{"formula": "zinc-blende InAs", "sg": "#216", "case": "Cd atom occupying an In lattice site (Cd_In), charge -1, defect conc. 1E20 cm-3, w/o free-carrier scattering", "xc": "HSE06 (partly with r²SCAN force constants) + T-matrix and Boltzmann transport", "remark": "the same calculation in r2SCAN missed its lab check on dopants that give free carriers; the defect's scattering is probably a little low", "defect contribution to the mean phonon scattering rate at 0.5 THz [ns⁻¹]": 0.014, "defect contribution to the mean phonon scattering rate at 1 THz [ns⁻¹]": 0.52, "defect contribution to the mean phonon scattering rate at 1.5 THz [ns⁻¹]": 21, "defect contribution to the mean phonon scattering rate at 2 THz [ns⁻¹]": 16}
{"formula": "Rh(acac)(cod) adsorbed on Rh(211) precovered with 11.2 H per nm²", "case": "1.78 nm² cell, acac: acetylacetonate, cod: 1,5-cyclooctadiene", "xc": "rev-vdW-DF2", "minimum Rh-Rh bond length between adsorbate and surface [angstrom]": 2.64, "shortest adsorbate-to-substrate C–Rh bond distance [angstrom]": 2.11, "shortest adsorbate-to-substrate O–Rh bond distance [angstrom]": 2.07, "shortest adsorbate-to-substrate H–Rh bond distance [angstrom]": 1.87, "maximum C-C bond length within the adsorbate [angstrom]": 1.54, "Rh–O bond length in the adsorbate [angstrom]": 2.23}
{"formula": "hexagonal La2O3", "sg": "P-3m1", "case": "Y on La's site next to a vacancy of O, charge +2, on the O site with 4 La at 2.37 to 2.45 Å, atom: Y with 6 O at 2.26 to 2.39 Å, part of the defect", "xc": "r²SCAN ΔSCF", "remark": "such values missed their lab check, which had only other elements", "Y 3d XPS chemical shift vs. Y on the La site (q = 0) [eV]": -0.11, "initial-state term of ΔE_B(Y 3d) (reference: Y on the La site, defect charge 0) [eV]": -0.18, "final-state contribution to the Y 3d core-level shift relative to Y on the La site in charge state 0 [eV]": 0.07}
{"formula": "monoclinic HfO2", "case": "N–Sr defect pair (N_O–Sr_Hf), charge +2, spin 1/2, on the O site with 3 Hf at a mean 2.08 Å, about C1 symmetry, nucleus: Hf with 7 O at 2.05 to 2.25 Å and 1 N at 2.91 Å, 2.91 Å from the atom with the most spin", "xc": "PBEsol on HSE06 geometries", "remark": "the isotropic part lacks core polarization", "isotropic component of the ¹⁷⁷Hf hyperfine tensor [MHz]": 25.9, "axial part (A∥ − A_iso)/2 of the ¹⁷⁷Hf hyperfine tensor [MHz]": 1.93}
{"formula": "wurtzite AlN", "sg": "#186", "case": "Be–vacancy defect pair (Be_Al–V_N), charge +1, spin 1/2, about Cs symmetry, nucleus: Al with 3 N at 1.82 to 1.83 Å, 3.45 Å from the atom with the most spin", "xc": "PBEsol on HSE06 geometries", "remark": "the isotropic part lacks core polarization", "²⁷Al Fermi contact coupling A_iso [MHz]": 18.4, "²⁷Al anisotropic hyperfine constant b (A∥ = a + 2b) [MHz]": 7.69}
{"formula": "P42/nmc tetragonal Hf0.5Zr0.5O2:(La,H), La on 3.12% of cation sites, H on 1.56% of anion sites", "case": "stress-free, Zr16Hf15LaO63H SQS supercell, one configuration", "xc": "r²SCAN+rVV10", "remark": "not checked against measurements", "theoretical bandgap (counting any defect levels) [eV]": 4.61}
{"formula": "bixbyite In2O3", "sg": "Ia-3", "case": "Ni migration by the interstitial mechanism, path: the lowest for long-range travel, charge +2", "xc": "r²SCAN", "remark": "the supercell may bias an open shell's anisotropy; not checked against measurements", "lowest eigenvalue of the saddle-point elastic dipole tensor relative to the orientation-averaged ground state (positive for lattice expansion) [eV]": 1.1, "ΔP_2 (ΔP_1 ≤ ΔP_2 ≤ ΔP_3), principal values of the saddle-point elastic dipole minus the orientation-averaged ground-state dipole, positive = expansive [eV]": 9.4, "highest principal value of the activation elastic dipole tensor (saddle point minus orientation-averaged ground state, positive for expansion) [eV]": 10.9}
{"formula": "Si2N2O", "sg": "#36", "case": "Mn atom occupying a Si lattice site (Mn_Si), μ_tot(q = -1) = 4 μB, μ_tot(q = -2) = 5 μB", "xc": "DD-r²SCAN", "remark": "such values missed their lab check", "relaxation energy in charge state -1, from the equilibrium geometry of charge state -2 [eV]": 1.12, "Huang–Rhys factor on the q = -1 potential energy surface, starting from the q = -2 structure": 23, "effective vibrational energy ħΩ of the charge -1 state along the -1/-2 configuration coordinate [meV]": 42, "relaxation energy in charge state -2, from the equilibrium geometry of charge state -1 [eV]": 1.13, "Huang–Rhys factor on the q = -2 potential energy surface, starting from the q = -1 structure": 24, "effective vibrational energy ħΩ of the charge -2 state along the -1/-2 configuration coordinate [meV]": 40}
{"formula": "amorphous SiO2 with 4.1 OH per nm²", "case": "band of the Si-O stretch of OH bonded to Si (mixed with the bend of OH bonded to Si; motion of the slab's own bonds; the higher in wavenumber of 2 such; one mode per cell) at the reacting site after the step O-H* + O-MoCl4* → (O)2MoCl3* + HCl (earlier: MoCl5 binds at O-H and loses Cl as HCl), 1.5 nm² cell", "xc": "GGA-PBEsol", "remark": "one small patch, and a learned potential made the glass; another conformer than in r2SCAN+rVV10; the product may have lower forms", "average bond length for the stretching mode [angstrom]": 1.604}
{"formula": "subsurface interstitial H under the Ru(10-10) surface", "case": "the most weakly bound atom of an adsorbed layer of 14.4 H atoms/nm² (10 per cell), with the others left on the surface, most stable site 2.15 to 4.3 Å deep", "xc": "RPBE on rescaled rev-vdW-DF2 geometries", "remark": "the same calculation in rev-vdW-DF2 missed its lab check on pure metals", "energy with respect to surface-adsorbed H [eV]": 0.68}
{"formula": "substitutional Ga on the Ru site in amorphous Ru46W28N26", "case": "average over sites", "xc": "RPBE on r²SCAN geometries", "remark": "not checked against measurements; a learned potential made the glass; only 2 sites gave a value; sites were chosen for an easy hop of the host's atom", "energy gained on bringing a Ru vacancy from far away to a neighbouring site [eV]": 0.32}
{"formula": "a-In-Ga-O (cation ratio In:Ga = 1:2)", "case": "O atom (bonded to 4 Ga; 2.73 Å from the defect) at an O vacancy (charge +2; the missing O was bonded to 1 In and 2 Ga; nearest metals Ga at 1.7 Å, Ga at 2.0 Å, In at 2.5 Å, Ga at 3.0 Å and Ga at 3.0 Å)", "xc": "HSE06 on r²SCAN geometries", "remark": "such values missed their lab check; a learned potential made the glass", "¹⁷O QCC (C_Q) [MHz]": -3.16}